scalar-relativistic LDA predicts that an isolated pair of neutral Na and Ti atoms (lowest electronic state found, relative to the separate atoms) (remark: not checked against measurements) has an interatomic potential energy U(r) at r = 0.4 Å of 1064.1 eV, an interatomic potential energy U(r) at r = 0.45 Å of 758.9 eV, an interatomic potential energy U(r) at r = 0.5 Å of 549.6 eV, an interatomic potential energy U(r) at r = 0.6 Å of 307.1 eV, an interatomic potential energy U(r) at r = 0.7 Å of 187.0 eV and an interatomic potential energy U(r) at r = 0.8 Å of 122.4 eV.

scalar-relativistic ωB97M-V predicts that a pair of neutral Fe and Pt atoms in vacuum (lowest state found, E(AB) − E(A) − E(B)) (remark: not checked against measurements; lacks spin-orbit coupling, which matters here) has an interatomic potential energy U(r) at r = 1 Å of 145.8 eV, an interatomic potential energy U(r) at r = 1.1 Å of 88.69 eV, an interatomic potential energy U(r) at r = 1.2 Å of 54.38 eV, an interatomic potential energy U(r) at r = 1.3 Å of 33.53 eV, an interatomic potential energy U(r) at r = 1.4 Å of 20.56 eV and an interatomic potential energy U(r) at r = 1.5 Å of 11.88 eV.